{"formula": "Ni-Sn-Pb compound NiSn3Pb", "sg": "C2221", "xc": "rev-vdW-DF2", "remark": "doubtful: it includes the strain energy of another functional's geometry", "ΔH_mix relative to NiSn4 (I4/mmm) and NiPb4 (I4/mmm) [meV/atom]": 9.170}